DFT results

SiO2(101) (α-cristobalite, 4.9 single silanols/nm²), reaction Ge-O-H* + InMe3 → Ge-O-InMe2* + CH4 (next cycle's ligand exchange; following O-H* + GeCl4 → O-GeCl3* + HCl and then O-GeCl3* + H2O → O-GeCl2(OH)* + HCl and then O-GeCl2(OH)* + H2O → O-GeCl(OH)2* + HCl and then O-GeCl(OH)2* + H2O → O-Ge(OH)3* + HCl; the grafted Ge is bonded to one O of the surface), 1.63 nm² cell by transition-state theory on RPBE//r2SCAN+rVV10 (remark: r2SCAN+rVV10 missed its lab check on barriers) => log10(r/s⁻¹) per free site from the gas at 1 Torr and 100 °C -8.3, log10(r/s⁻¹) per free site from the gas at 1 Torr and 200 °C -6.4, log10(r/s⁻¹) per free site from the gas at 1 Torr and 300 °C -5.2, log10(r/s⁻¹) per free site from the gas at 1 Torr and 400 °C -4.3
aminated monoclinic HfO2(001), with 3.8 bridging NH2 and 3.8 bridging OH per nm², N atom (in C8H25N4Sn; bonded to 2 C and Sn, and to Hf of the surface) of reacted Sn(NMe2)4 (turned into C8H25N4Sn (with H from the slab, on Hf and N)), coverage 0.95 per nm² by HSE06 ΔSCF on r2SCAN+rVV10 geometries (remark: not checked against measurements; the surface is metastable, as it has a lower form; other products may be lower) => XPS chemical shift of N 1s relative to nitrogen bonded to 2 C and Sn in gaseous tetrakis(dimethylamino)tin -0.97 eV